| compound | space group | method | result |
|---|---|---|---|
| CaMgS2 | P4/mmm | r2SCAN meta-GGA | bandgap pressure coefficient αP 26.5 meV/GPa; theoretical slope of Eg versus the natural logarithm of volume -1.81 eV; theoretical volume deformation potential of the minimum direct band gap -4.39 eV; bulk modulus 68.3 GPa |
| HfNbCN | R3m | r2SCAN meta-GGA | ε″ (interband, 3 eV) 5.3; ε″ (interband, 5 eV) 9.6 |
| Y6RuO12 | R-3 | r2SCAN meta-GGA | mean atoms-in-molecules (AIM) basin volume for Y 12.4 Å^3; mean atoms-in-molecules (AIM) basin volume for Ru 9.6 Å^3; mean atoms-in-molecules (AIM) basin volume for O 14.2 Å^3 |
| PdAl2 | Pnma | r2SCAN meta-GGA | n(Pd 4d) per atom summed over filled states 9.3; mean energy of the filled palladium 4d states measured from the Fermi level -5.03 eV; n(Al 3p) per atom summed over filled states 2.2; mean energy of the filled aluminum 3p states measured from the Fermi level -4.85 eV |
| Sb2Po2Se | R-3m | r2SCAN+rVV10 | mean Bader charge on antimony atoms 0.59 e; mean Bader charge on polonium atoms -0.23 e; mean Bader charge on selenium atoms -0.73 e |
| Ta2RhSe6 | C2/m | r2SCAN+rVV10 | closest Rh–Se contact distance 2.43 angstrom; closest Ta–Se contact distance 2.59 angstrom |
| C7H7ClN2 | P-1 | r2SCAN+rVV10 | CBM effective mass 2.60 mₑ |
| Zr5In2C3 | R-3m | r2SCAN meta-GGA | ε″ (interband, 3 eV) 12; ε″ (interband, 5 eV) 9.4 |